DFT results

According to PBEsol, TiTaMo₂ (Imm2, no. 44) (+1% biaxial strain in the (100) plane) has a longest Mo bond length in the first coordination shell of 2.782 Å and an ε⊥ (normal to the (100) plane) of -0.825 %.
At the r²SCAN+rVV10 level, Cu₂CdHfO₄ (P4mm, no. 99) shows a calculated Eg of 0.00 eV.
At the LDA level, ScIn2GaO6 (R3) (-1.2% biaxial strain in the (0001) plane) shows a strain-induced change in total energy of 3.769 meV atom⁻¹ and a mean biaxial stress (tension positive) of -4.444 GPa.
At the PET-MAD-S 1.6 (machine-learned potential) level, CaIn (Pm3̄m, no. 221) (+2% uniaxial strain along [111]) shows a volume per atom of 28.6 Å^3/atom.
According to LDA, MgZn4O8 (F-43m) (on the lattice of MgMn4O8) has a calculated Eg of 0.00 eV.
At the PBE level, BaSnS₂ (R3̄m, no. 166) (on the lattice of PbSnS2) shows a bulk elastic modulus of 75 GPa.
According to PBEsol, NaMgBi (P4/nmm, no. 129) has a second-order elastic constant C33 of 46.23 GPa, a second-order elastic constant C44 of 10.65 GPa, a νH of 0.271, a longitudinal sound velocity vl (polycrystalline) of 2.994 km/s, a S-wave velocity of the polycrystalline material of 1.679 km/s and a Debye temperature derived from elastic moduli of 182.2 K.
According to r2SCAN, TaNbO5 (Cm) (+6.75% shear strain between [100] and [010]) has a calculated Eg of 2.61 eV.